Calculated properties

Crystal & Symmetry & System & Method & Remark & Result \\
\hline
Pt$_5$Yb & P6/mmm, #191 & - & PET-OMat-S (machine-learned potential) & without LO-TO splitting & highest phonon wavenumber at q = 0 (without LO–TO splitting) 243 cm⁻¹ \\
La2TiZnAs2O2 & P-4m2 & +1.5% uniaxial strain along [100], other dimensions held & DFT-LDA & - & density of states within about 0.2 eV of the Fermi energy 0.554 states/eV per atom \\